First-principles data

DFT-PBEsol predicts that polar orthorhombic (Pca21) ZrO2 with Se on 6.25% of the anion sites (stress-free, Zr32O60Se4 cell, single domain, axis 1 the long one and 3 along the polarization as counted from fluorite) (remark: not checked against measurements) has an elastic constant C11 of 345 GPa, an elastic constant C22 of 341 GPa, an elastic constant C33 of 272 GPa, an elastic constant C23 of 108 GPa, an elastic constant C13 of 104 GPa and an elastic constant C12 of 139 GPa. r2SCAN+rVV10//rev-vdW-DF2 predicts that the splitting of adsorbed SiBr₂Cl into adsorbed SiBrCl and one bromine adatom on the silicon-terminated (210) face of TiSi (axis lengths b < c < a) (remark: not checked against measurements) has a reaction energy (each species adsorbed separately) of -0.08 eV. rev-vdW-DF2 predicts that a single-atom Mo adsorbate on the Se face of unsupported Janus 2H MoSSe monolayer (remark: the same atoms are lower as another defect; such values missed their lab check) has a transition level above valence band (+1/0) of 0.73 eV, a transition level below conduction band (+1/0) of 0.88 eV, a transition level relative to the vacuum level (+1/0) of -5.13 eV, a transition level above valence band (0/-1) of 1.44 eV, a transition level below conduction band (0/-1) of 0.18 eV and a transition level relative to the vacuum level (0/-1) of -4.43 eV. HSE06 + transition-state theory with r2SCAN prefactors gives an O vacancy in amorphous In-Ga-Zn oxide (In:Ga:Zn = 3:1:2) (168-atom sample no. 7) (remark: a learned potential made the glass; not checked against measurements) a log10 of the defect's diffusivity in cm²/s (charge +2, at 100 °C) of -23.5, a log10 of the defect's diffusivity in cm²/s (charge +2, at 200 °C) of -18.8, a log10 of the defect's diffusivity in cm²/s (charge +2, at 300 °C) of -15.8 and a log10 of the defect's diffusivity in cm²/s (charge +2, at 400 °C) of -13.7. B3LYP-D4/C-PCM gives the second transition state in the aqueous cleavage of the Si-N bond of Si(OH)3-NH2 (a cluster model of silicon nitride) by F⁻ with NH4⁺ (3 further explicit waters, etchant at 1 mol/L, its parts already together, associative path; at this point: Si-N breaks) a Si-N distance (bond to the leaving group) of 2.705 Å and a magnitude of the imaginary frequency of 102 cm-1. r2SCAN+rVV10 predicts that the etch step (*Ge)Si(OH)3 + H2O(g) → *GeH + Si(OH)4(g) (H2O breaking the last Si-Ge back bond; once the site has reacted with 2 H2O) on H-covered Si₀.₅Ge₀.₅(100) surface (2×1, 1 H on each dimer atom) (at the Si that starts bonded to O at 1.63, O at 1.64, O at 1.64 and Ge at 2.39 Å, whose 2.39 Å bond breaks, 1.22 nm² cell) (remark: may include the relief of strain in an etched pit; one random arrangement of the alloy) has a change in the cell's outward dipole (after the step, with any gaseous product gone, from the surface before the step) of 0.05 e Å. transition-state theory on r2SCAN+rVV10 predicts that the reaction O-H* + HfCp(NMe2)3 → O-Hf(C5H5)(NMe2)2* + HNMe2 (HfCp(NMe2)3 = (cyclopentadienyl)tris(dimethylamido)hafnium) at a full inhibitor layer of trimethoxy(phenyl)silane (bound by SiPh(OMe)3 + H* → SiC8H11O2* + CH4O; 2.1 per nm²) on amorphous SiO₂ film surface with an areal OH density of 4.1/nm² (1.45 nm² cell, gas at 10 Pa) (remark: not checked against measurements; an unconfirmed saddle; one patch of a glass that a learned potential made; the slab has a lower form; with estimated vibrations) has a Arrhenius activation energy of the reaction from the adsorbed state (250 °C) of 0.98 eV, a log10 of the prefactor of the reaction from the adsorbed state in s⁻¹ (250 °C) of 8.6, a log10 of the rate constant of the reaction from the adsorbed state in s⁻¹ (250 °C) of -0.8, a log10 of the reverse rate constant in s⁻¹ (250 °C) of 9.7 and a log10 of the reaction probability per collision (250 °C) of -13.5. a collision-limit estimate on r2SCAN-D4//PBE0-D3(BJ) gives the gas-phase reaction Ti(CF3)Cl3 → TiCl3 + CF3 (remark: not checked against measurements) a log10 of an upper bound on the high-pressure rate constant in s⁻¹ (200 °C) of -3.4, a log10 of an upper bound on the high-pressure rate constant in s⁻¹ (300 °C) of 0.5 and a log10 of an upper bound on the high-pressure rate constant in s⁻¹ (400 °C) of 3.3. B3LYP-D4/C-PCM gives the first transition state in the aqueous cleavage of the Si-N bond of Si(NH2)F2-NH2 (a cluster model of silicon nitride) by HF2⁻ (3 further explicit waters, etchant at 1 mol/L, associative path; at this point: Si-F forms) a Si-N distance (bond to the leaving group) of 1.694 Å, a magnitude of the imaginary frequency of 34 cm-1, a Si-F distance (forming bond) of 3.016 Å and an angle between the forming bond and the bond to the leaving group of 68 degrees. r2SCAN+rVV10 predicts that wz-AlN:Mg,Ti with 8.33% Mg and 8.33% Ti as percentages of all cation sites ((0001) film at -2% biaxial strain, one quasi-random Al40Mg4Ti4N48 cell) has a mean Born effective charge of Al (perpendicular to c) of 2.57 e, a mean Born effective charge of Al (along c) of 2.72 e, a mean Born effective charge of Mg (perpendicular to c) of 1.82 e, a mean Born effective charge of Mg (along c) of 2.09 e, a mean Born effective charge of Ti (perpendicular to c) of 3.43 e and a mean Born effective charge of Ti (along c) of 3.79 e. PBEsol + Landauer transport predicts that S substituting for Al at the Σ5 (310)[001] symmetric tilt grain boundary in L12 Al₃Sc (1.89 solute atoms per nm²) (remark: the same calculation in r2SCAN missed its lab check on pure metals' clean boundaries; may not be converged) has a specific resistance added to the clean boundary's of 0.47 fΩ m², a specific resistance of 2.23 fΩ m², a mean electron reflection probability of 56.4 % and a Landauer conductance per area of 0.2532 ×10¹⁵ S/m². RPBE on rescaled r2SCAN geometries gives cleavage on the (100) plane of TaN [Fm-3m] (cut between atomic planes 2.20 Å apart, with Ta and N outermost on both sides, reconstructed in a cell of 4.40 × 4.40 Å) (remark: not checked against measurements; may be of another magnetic state; in r2SCAN the structure is unstable, or nearly so, even before it's strained; may depend on the slab's thickness) a relaxed work of separation (both faces together, for the lowest structure found in r2SCAN) of 1.256 J/m².